Formula & Case & Functional & Remark & Result \\
\hline
bare Cu(111) & reaction HfCp(NMe2)3 → C11H22HfN3* + H* (by C-H scission; HfCp(NMe2)3 = (cyclopentadienyl)tris(dimethylamido)hafnium) at a full inhibitor layer of butanoic acid (bound by nPrCOOH → C4H7O2* + ½ H2; 6.1 per nm²), 1.48 nm² cell, gas at 10 Pa & transition-state theory on rev-vdW-DF2//r²SCAN+rVV10 & not checked against measurements; a surface atom is drawn up, over an unknown barrier; from a constrained structure, not a true saddle; the final products' energy is unknown; the inhibitors move aside, over an unknown barrier; with estimated vibrations & log10 of the net rate per site in s⁻¹, ignoring competing reactions (150 °C) -38.3; log10 of the net rate per site in s⁻¹, ignoring competing reactions (250 °C) -31.5; log10 of the net rate per site in s⁻¹, ignoring competing reactions (350 °C) -26.8 \\
α-cristobalite SiO2(101) with 4.9 single silanols per nm² & reaction O-H* + Ru(tmm)(CO)3 → O-Ru(CO)3(tmm·H)* (Ru(tmm)(CO)3 = tricarbonyl(trimethylenemethane)ruthenium) at a full inhibitor layer of (dimethylamino)trimethylsilane (bound by SiMe3(NMe2) + H* → SiC3H9* + C2H7N; 2.5 per nm²), 1.63 nm² cell, gas at 10 Pa & transition-state theory on ωB97M-V//r²SCAN+rVV10 & not checked against measurements; from a constrained structure, not a true saddle; the product can fall back, so it assumes a further step that takes 1 s; with estimated vibrations & log10 of the net rate per site in s⁻¹, ignoring competing reactions (150 °C) -23.0; log10 of the net rate per site in s⁻¹, ignoring competing reactions (250 °C) -21.2; log10 of the net rate per site in s⁻¹, ignoring competing reactions (350 °C) -20.0 \\
aminated m-HfO2(001) slab carrying bridge-bonded NH2 (3.8 nm⁻²) and bridge-bonded OH (3.8 nm⁻²) & reaction Ru(tmm)(CO)3 → Ru(tmm)(CO)2* + CO (Ru(tmm)(CO)3 = tricarbonyl(trimethylenemethane)ruthenium), in-plane cell area 1.06 nm², pressure of the gas 10 Pa & transition-state theory on optB88-vdW//r²SCAN+rVV10 & r2SCAN+rVV10 missed its lab check on sticking probabilities; a lower path may exist; a lower, reacted state exists; the slab has a lower form & log10 of the net rate per site in s⁻¹, ignoring competing reactions (150 °C) -11.0; log10 of the net rate per site in s⁻¹, ignoring competing reactions (250 °C) -8.9; log10 of the net rate per site in s⁻¹, ignoring competing reactions (350 °C) -7.4; log10 of the net rate per site in s⁻¹, ignoring competing reactions (450 °C) -6.3 \\
non-crystalline Ta2O5 with 4.7 OH nm⁻², on which O-H* + MoO2Br2 → O-MoO2Br* + HBr has taken place & reaction MoO2Br* + H2 → MoHOBr(OH)*, in-plane cell area 1.27 nm², pressure of the gas 10 Pa & transition-state theory on HSE06-D3(BJ)//r²SCAN+rVV10 & not checked against measurements; one patch of a glass that a learned potential made; the precursor's own reaction is doubtful; the product can fall back, so it assumes a further step that takes 1 s; the reference surface relaxed to a lower form; the slab has a lower form; with estimated vibrations & log10 of the net rate per site in s⁻¹, ignoring competing reactions (150 °C) -16.4; log10 of the net rate per site in s⁻¹, ignoring competing reactions (250 °C) -15.5; log10 of the net rate per site in s⁻¹, ignoring competing reactions (350 °C) -14.9; log10 of the net rate per site in s⁻¹, ignoring competing reactions (450 °C) -14.4 \\
bare TiN(100) & reaction [C6H6N]* + NiCp2 → C5H5* + [C6H6N]Ni(C5H5) (NiCp2 = bis(cyclopentadienyl)nickel) at a full inhibitor layer of aniline (bound by aniline → C6H6N* + ½ H2; 4.5 per nm²), 1.78 nm² cell, gas at 10 Pa & transition-state theory on optB88-vdW//r²SCAN+rVV10 & not checked against measurements; a structure isn't fully relaxed; from a constrained structure, not a true saddle; its electronic state is in doubt; the final products' energy is unknown; with estimated vibrations & log10 of the net rate per site in s⁻¹, ignoring competing reactions (150 °C) -47.3; log10 of the net rate per site in s⁻¹, ignoring competing reactions (250 °C) -38.3; log10 of the net rate per site in s⁻¹, ignoring competing reactions (350 °C) -32.1 \\
amorphous MoO3 with 4.1 OH per nm² (a model of molybdenum's native oxide), carrying the product of O-H* + MoOF4 → O-MoOF3* + HF & reaction MoOF3* + H2 → MoHOF2* + HF, 1.46 nm² cell, gas at 10 Pa & transition-state theory on ωB97M-V//r²SCAN+rVV10 & not checked against measurements; from a constrained structure, not a true saddle; one patch of a glass that a learned potential made; the precursor's own reaction is doubtful; with estimated vibrations & log10 of the net rate per site in s⁻¹, ignoring competing reactions (150 °C) -13.9; log10 of the net rate per site in s⁻¹, ignoring competing reactions (250 °C) -10.5; log10 of the net rate per site in s⁻¹, ignoring competing reactions (350 °C) -8.2; log10 of the net rate per site in s⁻¹, ignoring competing reactions (450 °C) -6.5 \\
clean (110) surface of tungsten & reaction Ta(NtBu)(NMe2)3 → C10H26N4Ta* + H* (by C-H scission; Ta(NtBu)(NMe2)3 = (tert-butylimido)tris(dimethylamido)tantalum) at a full inhibitor layer of butanethiol (bound by BuSH → C4H9S* + ½ H2; 6.1 per nm²), in-plane cell area 1.48 nm², pressure of the gas 10 Pa & transition-state theory on rev-vdW-DF2//r²SCAN+rVV10 & not checked against measurements; from a constrained structure, not a true saddle; the final products' energy is unknown; with estimated vibrations & log10 of the net rate per site in s⁻¹, ignoring competing reactions (150 °C) -79.9; log10 of the net rate per site in s⁻¹, ignoring competing reactions (250 °C) -66.0; log10 of the net rate per site in s⁻¹, ignoring competing reactions (350 °C) -56.5 \\
amorphous Si3N4 surface with 4.3 NH2 nm⁻² and 4.3 NH nm⁻² & reaction [C8H17O3P]H* + MoO2Cl2 → [C8H17O3P]MoO2Cl* + HCl at a full inhibitor layer of octylphosphonic acid (bound by OctPO3H2 + NH2* → PC8H18O3* + NH3; 4.3 per nm²), less one molecule per cell,, in-plane cell area 1.16 nm², pressure of the gas 10 Pa & transition-state theory on rev-vdW-DF2//r²SCAN+rVV10 & not checked against measurements; a chelated product may be lower; an unconfirmed saddle; its edge-sharing tetrahedra may be unusually reactive; one patch of a glass that a learned potential made; the reference layer relaxed to a lower form; the separated products may be too high; the slab has a lower form; with estimated vibrations & log10 of the net rate per site in s⁻¹, ignoring competing reactions (250 °C) -3.0; log10 of the net rate per site in s⁻¹, ignoring competing reactions (400 °C) -2.5; log10 of the net rate per site in s⁻¹, ignoring competing reactions (550 °C) -2.2 \\
bare Ru(0001) & reaction RuO4 → RuO4* (between the inhibitors) at a full inhibitor layer of butanoic acid (bound by nPrCOOH → C4H7O2* + ½ H2; 6.3 per nm²), 1.57 nm² cell, gas at 10 Pa & transition-state theory on r²SCAN+rVV10 & not checked against measurements; from a constrained structure, not a true saddle; the adsorbed precursor is ionized, so this holds only at about one per cell; the inhibitors move aside, over an unknown barrier; the top may be a constrained point on the way into the layer; with estimated vibrations & log10 of the net rate per site in s⁻¹, ignoring competing reactions (150 °C) -21.2; log10 of the net rate per site in s⁻¹, ignoring competing reactions (250 °C) -17.0; log10 of the net rate per site in s⁻¹, ignoring competing reactions (350 °C) -14.2 \\
wurtzite CoO(0001) with 5.7 bridging OH per nm² (a model of cobalt's native oxide) & reaction MoCl5 → MoCl4* + Cl* at a full inhibitor layer of 3-hexyne (bound by hexyne + H* → C6H11*; 2.8 per nm²), 1.40 nm² cell, gas at 10 Pa & transition-state theory on optB88-vdW//r²SCAN+rVV10 & not checked against measurements; from a constrained structure, not a true saddle; its electronic state is in doubt; the adsorbed precursor is ionized, so this holds only at about one per cell; the product can fall back, so it assumes a further step that takes 1 s; this method nearly closes the oxide's gap; with estimated vibrations & log10 of the net rate per site in s⁻¹, ignoring competing reactions (250 °C) -6.9; log10 of the net rate per site in s⁻¹, ignoring competing reactions (400 °C) -8.3; log10 of the net rate per site in s⁻¹, ignoring competing reactions (550 °C) -9.2 \\